DFT results

Within HSEsol, a sheet of scacchite (MnCl2) (R-3m) (2 layers) (remark: not the ground state) is found to have a net spin moment of 1.67 Bohr magnetons per atom. The (111) surface plane of Cu3Au-type Pt₃Mn (slab thickness = 11.3 Å) was studied in DFT-PBEsol, where its net spin moment equals 1.13 Bohr magnetons per atom.